Li₃WAl₄ (Im-3m) by r2SCAN → energy of formation -0.1 eV per atom
BaMg₂ (Fd-3m) by r2SCAN+rVV10 → energy of formation -0.1 eV per atom [experiment: BaMg2 (MgZn2 type (C14), P63/mmc): formation enthalpy -6.4 kJ/mol (298 K)]
CsI3 (R-3m) by PBE → energy of formation -0.8 eV per atom [experiment: CsI3 (orthorhombic, Pnma): formation enthalpy -0.935 eV/atom]
K2Sn2O3 (R-3m) by r2SCAN → energy of formation -1.5 eV per atom
pyrochlore Sc₂Si₂O₇ by r2SCAN → energy of formation -3.4 eV per atom
D023 Cu₃Zn by r2SCAN → energy of formation -0.1 eV per atom [experiment: Cu3Zn (phase not stated): formation enthalpy -0.0781 eV/atom (298 K)]
ScCu2Zn2Ga (Cmmm) by r2SCAN → energy of formation -0.3 eV per atom
BaTb2CoO5 (Immm) by r2SCAN → energy of formation -3.1 eV per atom
Ti6AgCd (Pm-3) by r2SCAN → energy of formation 0.0 eV per atom
ThScInSn₅ (P4/mmm), nonmagnetic calculation by r2SCAN+rVV10 → energy of formation -0.4 eV per atom
MnCoAs₂ (P-3m1) by r2SCAN → energy of formation -0.3 eV per atom
LiBaCl₃ (Cmcm) by r2SCAN → energy of formation -2.6 eV per atom
ThPtP (I4₁md) by PBEsol → energy of formation -1.4 eV per atom
KSi₂N₃ (C2/c) by HSE06 → energy of formation -1.0 eV per atom
LiBeSb (P6₃mc) by HSE06 → energy of formation -0.3 eV per atom
Sr₂Mg₃Al (R-3m) by r2SCAN → energy of formation -0.1 eV per atom